First-principles data

Q: What does r2SCAN give for LaYPd5Ge2 [P4/mmm]?
A: The average Bader volume of La is 18.5 Å³, the average Bader volume of Y is 15.8 Å³, the average Bader volume of Pd is 19.3 Å³ and the average Bader volume of Ge is 17.5 Å³.